DFT results

## surface-hydroxylated (-111)-oriented monoclinic HfO2 carrying 2.3 terminally bound and 2.3 bridged OH per nm², reaction [C6H6N]* + HfCl4 → Cl* + [C6H6N]HfCl3 at a full inhibitor layer of aniline (bound by aniline + OH* → C6H6N* + H2O; 4.6 per nm²), 1.31 nm² cell
HSE06-D3(BJ)//r²SCAN+rVV10 results
remark: not checked against measurements
reaction energy (from the separated reactants to the adsorbed products): -0.48 eV
reaction energy (from the separated reactants to the separated products): 0.36 eV

## AlN(0001), with NH2 on three in four of the top Al atoms and NH3 on the rest, carrying the product of Ru(chd)(CO)3 → Ru(chd)(CO)2* + CO, reaction Ru(chd)(CO)2* + H2 → RuH(CO)2(chd·H)*, 1.00 nm² cell, gas at 10 Pa
transition-state theory on r²SCAN+rVV10 results
remark: not checked against measurements; the polar slab has an unscreened field; the product can fall back, so it assumes a further step that takes 1 s; the surface rearranged as it relaxed
log10 of the net rate per site in s⁻¹, ignoring competing reactions (150 °C): -3.2
log10 of the net rate per site in s⁻¹, ignoring competing reactions (250 °C): -4.7
log10 of the net rate per site in s⁻¹, ignoring competing reactions (350 °C): -5.7
log10 of the net rate per site in s⁻¹, ignoring competing reactions (450 °C): -6.4

## GaN(0001) with 3/4 ML OH and 1/4 ML H2O on the top-layer Ga atoms, reaction Mo(CO)6 → Mo(CO)5* + CO, 1.05 nm² cell, gas at 10 Pa
transition-state theory on rev-vdW-DF2//r²SCAN+rVV10 results
remark: this method missed its lab check on sticking probabilities; the polar slab has an unscreened field; the slab has a lower form
log10 of the net rate per site in s⁻¹, ignoring competing reactions (150 °C): -14.1
log10 of the net rate per site in s⁻¹, ignoring competing reactions (250 °C): -11.4
log10 of the net rate per site in s⁻¹, ignoring competing reactions (350 °C): -9.5
log10 of the net rate per site in s⁻¹, ignoring competing reactions (450 °C): -8.2

## clean Ru(0001), H2O adsorbed on a full inhibitor layer of methanethiol (bound by MeSH → CH3S* + ½ H2; 6.3 per nm²), 1.57 nm² cell, gas at 10 Pa
transition-state theory on rev-vdW-DF2//r²SCAN+rVV10 results
remark: r2SCAN+rVV10 missed its lab check on layers' densities and losses
log10 of the equilibrium fractional coverage by the intact molecule, ignoring reactions (250 °C): -7.0

## amorphous Ta2O5 at 4.7 OH per nm² with surface O-MoOCl3* formed via O-H* + MoOCl4 → O-MoOCl3* + HCl, reaction MoOCl3* + H2 → MoHCl3(OH)*, 1.27 nm² cell, gas at 10 Pa
transition-state theory on rev-vdW-DF2//r²SCAN+rVV10 results
remark: not checked against measurements; one patch of a glass that a learned potential made; the precursor's own reaction is doubtful; the product can fall back, so it assumes a further step that takes 1 s; the slab has a lower form; with estimated vibrations
log10 of the net rate per site in s⁻¹, ignoring competing reactions (150 °C): -19.9
log10 of the net rate per site in s⁻¹, ignoring competing reactions (250 °C): -18.2
log10 of the net rate per site in s⁻¹, ignoring competing reactions (350 °C): -17.1
log10 of the net rate per site in s⁻¹, ignoring competing reactions (450 °C): -16.4

## clean Cu(111), reaction [C4H9S]* + Ru(acac)2(CO)2 → acac* + [C4H9S]Ru(acac)(CO)2 (Ru(acac)2(CO)2 = bis(acetylacetonato)dicarbonylruthenium) at a full inhibitor layer of butanethiol (bound by BuSH → C4H9S* + ½ H2; 6.1 per nm²), 1.48 nm² cell
r²SCAN+rVV10 results
remark: not checked against measurements; a structure isn't fully relaxed; a surface atom is drawn up, over an unknown barrier; an inhibitor lifts off the surface, over an unknown barrier; from a constrained structure, not a true saddle
transition-state energy (relative to the separated reactants): 4.18 eV
activation barrier (from the adsorbed state): 4.58 eV

## bare TiN(100) slab, reaction ZrCp(NMe2)3 → Zr(C5H5)(NMe2)2* + NMe2* (ZrCp(NMe2)3 = (cyclopentadienyl)tris(dimethylamido)zirconium), 1.16 nm² cell, gas at 10 Pa
transition-state theory on r²SCAN+rVV10 results
remark: this method missed its lab check on sticking probabilities; a higher saddle may lie on the way; a structure isn't fully relaxed; crowded by its periodic images; the product can fall back, so it assumes a further step that takes 1 s
log10 of the net rate per site in s⁻¹, ignoring competing reactions (150 °C): 3.0
log10 of the net rate per site in s⁻¹, ignoring competing reactions (250 °C): 4.0
log10 of the net rate per site in s⁻¹, ignoring competing reactions (350 °C): 3.8
log10 of the net rate per site in s⁻¹, ignoring competing reactions (450 °C): 1.3

## wz-CoO(0001) with 5.7 bridging OH nm⁻², as a model of the native oxide on cobalt, reaction O-H* + Ru(EtCp)2 → O-Ru(EtCp)* + EtCpH (Ru(EtCp)2 = bis(ethylcyclopentadienyl)ruthenium) at a full inhibitor layer of butylphosphonic acid (bound by BuPO3H2 → PC4H10O3* + H*; 2.8 per nm²), 1.40 nm² cell
r²SCAN+rVV10 results
remark: not checked against measurements; other bonds change too
reaction energy (from the separated reactants to the adsorbed products): 1.83 eV

## OH-terminated amorphous Al2O3 (7.2 OH nm⁻²), MoO2Cl2 adsorbed on a full inhibitor layer of (dimethylamino)dimethyl(octyl)silane (bound by SiMe2(nOct)(NMe2) + H* → SiC10H23* + C2H7N; 2.7 per nm²), 1.11 nm² cell, gas at 10 Pa
transition-state theory on rev-vdW-DF2//r²SCAN+rVV10 results
remark: not checked against measurements; one patch of a glass that a learned potential made; the slab has a lower form; with estimated vibrations
log10 of the equilibrium fractional coverage by the intact molecule, ignoring reactions (400 °C): -9.0

## hydroxylated monoclinic ZrO2(-111) facet bearing 4.5 bridging OH groups per square nanometer, reaction Ru(acac)3 → RuC15H21O6* (in which its C bonds to the surface's O; Ru(acac)3 = tris(acetylacetonato)ruthenium), 1.33 nm² cell
r²SCAN+rVV10 results
remark: this method missed its lab check on barriers; a lower, reacted state exists; crowded by its periodic images
activation barrier (from the adsorbed state): 0.55 eV

## a-Si3N4 with an areal density of 4.3 per nm² for NH2 and 4.3 per nm² for NH, reaction N-H* + Ru(EtCp)(NC4H4) → N-Ru(EtCp)* + pyrrole (Ru(EtCp)(NC4H4) = (ethylcyclopentadienyl)(pyrrolyl)ruthenium), 1.16 nm² cell, gas at 10 Pa
transition-state theory on ωB97M-V//r²SCAN+rVV10 results
remark: r2SCAN+rVV10 missed its lab check on sticking probabilities; its edge-sharing tetrahedra may be unusually reactive; one patch of a glass that a learned potential made; the slab has a lower form
log10 of the reaction probability per collision (250 °C): -10.6

## amorphous MoO3 with 4.1 OH per nm² (a model of molybdenum's native oxide), carrying the product of O-H* + Mo(NtBu)2(NMe2)2 → O-Mo(NtBu)2(NMe2)* + HNMe2, H2 adsorbed, 1.46 nm² cell
HSE06-D3(BJ)//r²SCAN+rVV10 results
remark: not checked against measurements; one patch of a glass that a learned potential made
molecular adsorption energy (negative if bound): -0.12 eV

## methylated amorphous SiO2 (a model of SiOCH), with 2.8 Si-CH3 and 1.4 OH per nm², carrying the product of Mo(CO)6 → Mo(CO)5* + CO, reaction Mo(CO)5* + H2 → Mo(CO)4(H2)* + CO, 1.45 nm² cell, gas at 10 Pa
transition-state theory on r²SCAN+rVV10 results
remark: not checked against measurements; one patch of a glass that a learned potential made; the ligand could probably leave far faster unaided; the slab may have a lower form
log10 of the prefactor of the reaction from the adsorbed state in s⁻¹ (250 °C): 14.3
log10 of the rate constant of the reaction from the adsorbed state in s⁻¹ (250 °C): 0.7

## bare W(110), reaction Mo(cht)(CO)3 → Mo(cht)(CO)2* + CO* (Mo(cht)(CO)3 = tricarbonyl(cycloheptatriene)molybdenum) at a full inhibitor layer of butanal (bound by butanal → C4H7O* + ½ H2; 4.0 per nm²), less one molecule per cell,, 1.48 nm² cell, gas at 10 Pa
transition-state theory on rev-vdW-DF2//r²SCAN+rVV10 results
remark: not checked against measurements; a higher saddle may lie on the way; a spectator ligand has slipped on or left its metal; from a constrained structure, not a true saddle; the inhibitors move aside, over an unknown barrier; the product can fall back, so it assumes a further step that takes 1 s; with estimated vibrations
log10 of the net rate per site in s⁻¹, ignoring competing reactions (150 °C): -1.2
log10 of the net rate per site in s⁻¹, ignoring competing reactions (250 °C): -1.1
log10 of the net rate per site in s⁻¹, ignoring competing reactions (350 °C): -1.0

## amorphous WO3 with 4.1 OH per nm² (a model of tungsten's native oxide), carrying the product of O-H* + RuCpEt(CO)2 → O-Ru(C5H5)(CO)2* + C2H6, reaction Ru(C5H5)(CO)2* + H2 → RuH(C5H5)(CO)2* + H* (with that H on an atom that held the fragment, and then RuC7H6O2 leaves to the gas), 1.46 nm² cell
rev-vdW-DF2//r²SCAN+rVV10 results
remark: not checked against measurements; one patch of a glass that a learned potential made; the precursor's own reaction is doubtful
activation barrier (from the adsorbed state): 1.16 eV
transition-state energy (relative to the separated reactants): 1.06 eV
reaction energy (from the separated reactants to the adsorbed products, with the surface annealed): -0.18 eV
reaction energy (from the separated reactants to the separated products, with the surface annealed): 0.59 eV
desorption energy of the gaseous product: 0.77 eV

## clean Mo(110), Mo(CO)6 adsorbed on a full inhibitor layer of octylphosphonic acid (bound by OctPO3H2 → PC8H18O3* + ½ H2; 5.9 per nm²), 1.54 nm² cell
optB88-vdW//r²SCAN+rVV10 results
remark: not checked against measurements
molecular adsorption energy (negative if bound): -0.49 eV